First-principles data

HSE06 run on Tl3AgAl2F10 [Pmm2] finished: calculated electronic band gap = 5.36 eV
r2SCAN run on V8Ir [I4/mmm], (110) surface, 6.3 Å film finished: calculated electronic band gap = 0.00 eV